{"formula": "theta-Al2O3", "case": "Ga-on-Al substitution complexed with a Mg-on-Al substitution, charge 0, spin 1/2, on the Al site with 4 O at a mean 1.77 Å and the Al site with 6 O at a mean 1.93 Å, about C1 symmetry", "xc": "DD-PBE0 on HSE06 geometries", "remark": "HSE06, which gave the structure, may spread the hole too far", "net spin on all the Al atoms [electrons]": -0.01, "net spin on all the Ga atoms [electrons]": 0.00, "net spin on all the Mg atoms [electrons]": 0.00, "net spin on all the O atoms [electrons]": 1.02}
{"formula": "wurtzite AlN", "case": "Ge-on-Al substitution complexed with an interstitial H atom, charge -1, spin 1/2, about Cs symmetry", "xc": "r²SCAN on HSE06 geometries", "remark": "this charge is never the stable one", "net spin on all the Al atoms [electrons]": 0.10, "net spin on all the Ge atoms [electrons]": 0.30, "net spin on all the H atoms [electrons]": 0.01, "net spin on all the N atoms [electrons]": 0.60}